First-principles data

Calculations on hexagonal NbTiB4 [P6/mmm, hexagonal] with LDA yield a formation enthalpy of -0.99 eV/atom.
With PET-OMat-S (machine-learned potential), we obtain for Co3NiSi8 [Cmmm] a formation enthalpy of -0.44 eV/atom.
With AM05, we obtain for CoNi [Pm-3m] a formation enthalpy of 0.17 eV/atom.
With r2SCAN, we obtain for orthorhombic Sn2SiGeSe8 [Pmmm, orthorhombic] a formation enthalpy of -0.08 eV/atom.
With LDA, we obtain for trigonal ReWSe2Te2 [P3m1, trigonal] (remark: doubtful: it includes the strain energy of another functional's geometry) a formation enthalpy of -0.10 eV/atom.
With PBE+U, we obtain for monoclinic FeMnSr4O6 [Cc, monoclinic] a formation enthalpy of -2.59 eV/atom.
With r2SCAN, we obtain for rhombohedral ordered FeGe0.25Si0.75 [R3, rhombohedral] (remark: doubtful: it includes the strain energy of another functional's geometry) a formation enthalpy of -0.16 eV/atom.
Calculations on tetragonal Sb2POF [P4/nmm, tetragonal] with PBEsol yield a formation enthalpy of -0.95 eV/atom.